{"formula": "Ba-substituted polar orthorhombic ZrO₂ with Ba on 3.12% of cation sites and 1.56% of the O sites vacant to compensate it", "case": "film orientation (001), biaxial strain 0%, one Zr₃₁BaO₆₃ SQS, switching path: uniform, polar ↔ spacer layer swap", "xc": "r²SCAN+rVV10", "volume per cation site (at the transition state) [Å³]": 34.36, "theoretical band gap (at the transition state) [eV]": 4.3}
{"formula": "amorphous InGaZnO4", "case": "O atom (bonded to 2 In, 1 Ga and 1 Zn; 3.07 Å from the defect) at an O vacancy holding two H (charge +2; as one H on metal and a hydroxyl; the missing O was bonded to 1 In, 1 Ga and 1 Zn; nearest metals Zn at 1.9 Å, Ga at 2.0 Å, In at 2.5 Å, Ga at 2.7 Å and Ga at 3.1 Å)", "xc": "r²SCAN", "remark": "not checked against measurements; a learned potential made the glass; without the cell's charged background, about 0.2 eV higher per unit of positive charge; with the core hole its sign may differ", "initial-state O 1s binding-energy shift (relative to its element's mean in the defect-free film) [eV]": 0.18, "initial-state O 1s binding-energy shift (relative to the same atom without the defect) [eV]": 0.07}
{"formula": "(0001) surface of β-Si₃N₄ bearing 6.0 NH₂ and 6.0 NH per square nanometer", "case": "band of the rock of NH2 bonded to Si (the lower in wavenumber of 2 such; one mode per cell) at the reacting site after the step N-H* + HfCp(NMe2)3 → N-Hf(C5H5)(NMe2)2* + HNMe2, 1.5 nm² per periodic cell", "xc": "rev-vdW-DF2", "remark": "such values missed their lab check in r2SCAN+rVV10; the product may have lower forms; less sure, as it couples to atoms that were held", "harmonic wavenumber [cm-1]": 838}
{"formula": "amorphous In-Zn oxide (In:Zn = 2:1)", "case": "O atom (bonded to 2 In and 1 Zn; 2.68 Å from the defect) at an O vacancy holding one H (charge +1; as H on metal; the missing O was bonded to 3 In and 1 Zn; nearest metals Zn at 2.2 Å, In at 2.2 Å, In at 2.3 Å, In at 2.3 Å and Zn at 3.4 Å)", "xc": "r²SCAN", "remark": "not checked against measurements; a learned potential made the glass; without the cell's charged background, about 0.2 eV higher per unit of positive charge; with the core hole its sign may differ", "initial-state O 1s binding-energy shift (relative to its element's mean in the defect-free film) [eV]": -0.40, "initial-state O 1s binding-energy shift (relative to the same atom without the defect) [eV]": -0.05}